1. Lu2Si2O7 (C2/m), (111) surface, ending in O over LuO: r2SCAN E_surf 1.4 J/m²